First-principles data

1. cubic Nb4BaK3O12 [Im-3m]: DFT (r2SCAN) bulk modulus 193 GPa
2. AgPtRhO4 [P2/m]: DFT (r2SCAN) bulk modulus 104 GPa